First-principles data

Task: estimate the r2SCAN result for Pb2OsO4 [P4_2/mbc].
Answer: magnetic moment 0.0 μB per atom

Q: What does HSE06+D3 give for C20H18O2N4 [C2/m]?
A: The magnetic moment is 0.0 μB per atom.

Task: estimate the PBEsol result for PrCd3 [Fm-3m] (remark: 4f moments left out).
Answer: magnetic moment 0.0 μB per atom

Q: What does r2SCAN+U give for nickel(II) pyrovanadate (Ni2V2O7) [Fdd2]?
A: The magnetic moment is 0.0 μB per atom.

Q: What does r2SCAN give for RhSF [C2/m]?
A: The magnetic moment is 0.0 μB per atom.

Q: What does r2SCAN give for NiPtSi2 [P21/m]?
A: The magnetic moment is 0.0 μB per atom.

Task: estimate the r2SCAN result for BaCaPd2O5 [P-1].
Answer: magnetic moment 0.0 μB per atom

Q: What does r2SCAN give for BaMnNb4O8 [P4/m] (remark: the magnetic order is undecided)?
A: The magnetic moment is 0.0 μB per atom.

Q: What does r2SCAN give for CuAlBPN4 [I-4]?
A: The magnetic moment is 0.0 μB per atom.

Q: What does r2SCAN give for Mn6FeIr4Ga [I-4m2]?
A: The magnetic moment is 0.3 μB per atom.

Task: estimate the r2SCAN+rVV10 result for CrGeV2O6 [R3] (remark: the magnetic order is undecided).
Answer: magnetic moment 0.0 μB per atom

Q: What does r2SCAN+rVV10 give for Co3MnSe4 [P4/nmm]?
A: The magnetic moment is 0.0 μB per atom.

Task: estimate the r2SCAN result for MgZrCu4 [F-43m].
Answer: magnetic moment 0.0 μB per atom

Q: What does r2SCAN+U give for NiIr2O5 [C2/m]?
A: The magnetic moment is 0.0 μB per atom.

Q: What does r2SCAN+rVV10 give for iron sesquisulfide (Fe2S3) [Cmc2_1]?
A: The magnetic moment is 0.0 μB per atom.

Task: estimate the r2SCAN+rVV10 result for indium monobismuthide (InBi) [Pnma].
Answer: magnetic moment 0.0 μB per atom

Task: estimate the r2SCAN result for Re3Ge [R-3c].
Answer: magnetic moment 0.0 μB per atom

Q: What does r2SCAN+rVV10 give for CuGaP [F-43m]?
A: The magnetic moment is 0.0 μB per atom.

Q: What does r2SCAN give for YFeSiO5 [C2/c]?
A: The magnetic moment is 0.0 μB per atom.

Task: estimate the r2SCAN+rVV10 result for magnesium telluride (MgTe) [Pnnm].
Answer: magnetic moment 0.0 μB per atom

Task: estimate the r2SCAN result for In3WO6 [Ia-3d].
Answer: magnetic moment 0.0 μB per atom

Q: What does r2SCANh give for strontium dioxide (SrO2) [P1]?
A: The magnetic moment is 0.0 μB per atom.

Q: What does r2SCAN give for CaCu4O3 [Pc]?
A: The magnetic moment is 0.0 μB per atom.

Q: What does r2SCANh give for SrMn2As2 [I4/mmm]?
A: The magnetic moment is 0.0 μB per atom.